{"compound": "AlBi₂O₆Ti", "space_group": "R3", "method": "HSE", "remark": "doubtful: a missing or small moment may come from starting with too little spin, or none", "calculated band gap [eV]": 0.0}